First-principles data

PBE predicts that the (100) facet of monoclinic CoMoGe2 (P2_1, no. 4) (d_slab = 14.5 Å) has a vacuum work function of 4.65 eV.
PBE gives the (11-20) facet of hexagonal Ta2CSe (P-6m2, no. 187) (d_slab = 9.5 Å) a vacuum work function of 3.96 eV.
PBEsol gives the (110) surface of TiRu2Al (P4/mmm) (8.5 Å film) a vacuum work function of 4.68 eV.
RPBE predicts that a (100) thin film of WP (film thickness ~8 Å) has a vacuum work function of 4.81 eV.